Simulation summary

Al4PtIr3Y2 [P-4m2, #115] by DFT (r2SCAN) → L* 77, CIELAB a* 3, b* value -4, C*ab 5
Sc2Si [P4/nmm, #129] by DFT (r2SCAN) → L* 78, CIELAB a* 0.00, b* value 2, C*ab 2
Ga3ZnMg2 [Fmmm, #69] by DFT (r2SCAN) → L* 93, CIELAB a* -2, b* value 1, C*ab 2
AlCuLaGe2 [I-4m2, #119] by DFT (r2SCAN) → L* 79, CIELAB a* 0.00, b* value 4, C*ab 4
Co3Si [Fm-3m] by DFT (r2SCAN) → L* 82, CIELAB a* -16, b* value 9, C*ab 18
Zn8Mg3Ca [R3m, #160] by DFT (r2SCAN) → L* 90, CIELAB a* 0.00, b* value -3, C*ab 3
Ho6Zn23 [Fm-3m] by DFT (r2SCAN) → L* 81, CIELAB a* 0.00, b* value 1, C*ab 1
PdPt8Al2 [C2/m] by DFT (r2SCAN) → L* 85, CIELAB a* 0.00, b* value 5, C*ab 5